According to DFT (r2SCAN), P substituting for Bi in In2AsBi (P-4m2) (1 in 8) has an a of 4.499 Å, a unit-cell parameter c of 6.405 Å, an average of the 4 shortest interatomic distances from the doping site of 2.596 Å and a ΔV/V (per-atom volumes) of -2.571 %.
According to DFT (r2SCAN), a substitutional Ag impurity at the Au site (site 4 of 5) in MgAu14Cu (P4/mmm) (on 1 of 28 sublattice sites) has an average DOS within approximately ±0.4 eV of the Fermi level of 0.281 states/eV per atom.
According to DFT-PBEsol, the (110) ZrTiCu surface (I4mm) (8.6 Å thick film) has a vacuum work function of 3.92 eV.
At the r²SCAN+SOC level, the (110) HfPt2Au surface (P4/mmm) (7.3 Å thick film) shows a theoretical electronic band gap of 0.00 eV.
According to hybrid DFT (HSE06), a neutral P vacancy (site 1 of 4) in In6NP4As (P3m1) (36 atoms per supercell) has a theoretical energy gap between occupied and unoccupied states of 0.000 eV.
At the HISS level, the (010) KTlCdSnTe4 surface (I222) (12.6 Å thick film) shows an IP of 6.28 eV.
According to DFT-PBEsol, a 2D slab of UO2Cl has an IP of 5.70 eV.
At the hybrid DFT (HSE06) level, a substitutional P impurity at the Se site (next to 1 Ga and 3 Zn) in AgZn2GaSe4 (Pm) (on 1 of 16 sublattice sites) shows a substitutional energy of 1.53 eV.
According to PET-MAD-S 1.6+D3(BJ) (machine-learned potential), a (110) slab of In2S3 (indium sulfide) (Imm2) (11.2 Å thick film) has an E_surf of 0.57 J m⁻².
At the hybrid DFT (HSE06) level, the (11-20) TlMnSbI6 surface (P312) (7.5 Å thick film) shows an electron affinity of 3.61 eV.
According to hybrid DFT (HSE06), the (11-20) Ti2In surface (P63/mmc) (7.0 Å thick film) has an average DOS within approximately ±0.2 eV of the Fermi level of 0.987 states/eV per atom.
At the PET-OMat-S (machine-learned potential) level, a substitutional Ge impurity at the P site (site 2 of 3) in Al6AsP5 (Cm) (on 1 of 15 sublattice sites) shows a substitutional energy of 2.17 eV.
According to SOGGA, a 2D slab of PtNb2S4Se2 (C2/m) (1-layer slab) has an average DOS within approximately ±0.2 eV of the Fermi level of 0.190 states/eV per atom.
At the r²SCAN+SOC level, the (101) MgLa2N2 surface (I4/mmm) (10.8 Å thick film) (remark: doubtful: it includes the strain energy of another functional's geometry) shows an E_surf of 1.13 J m⁻².
According to hybrid DFT (HSE06), Y3Sc3In2N8 (P2/m) has a theoretical largest energy gap near the Fermi level of 1.825 eV and a theoretical energy gap between occupied and unoccupied states of 1.825 eV.
At the B3LYP level, a substitutional Tl impurity at the In site in wolframite-type indium niobate (on 1 of 4 sublattice sites) shows a theoretical largest energy gap near the Fermi level of 4.432 eV and a theoretical energy gap between occupied and unoccupied states of 4.432 eV.